Simulation summary

a single H hop via Si⁰-Si²⁺-O (Si(001)/SiO₂ interface, model A, entry #30, r(Si-Si) = 2.39 Å, θ(Si-O-Si) = 141°, ε = +1.0%, q = +1) was studied in HSE06 (VASP, on relaxed structures, arrangements: 3, cutoff ev: 600, fock grid: Normal, force limit: 0.02, mesh: 3), where its hop reaction energy (E_FS − E_IS) equals 0.140 eV.

Within PET-MAD (a learned potential), the arsenic jump along the Si⁰-Si¹⁺-O linkage (entry 26, Si-Si = 2.33 Å, Si-O-Si = 137°) in model G of a thick Si(001)-SiO₂ interface is found to have a hop reaction energy (E_FS − E_IS) of -0.830 eV.